Calculated properties

Compound	Space group	Functional	Theoretical VBM–CBM gap [eV]
intermetallic Pt2Pd7	P-31m	HISS	0.00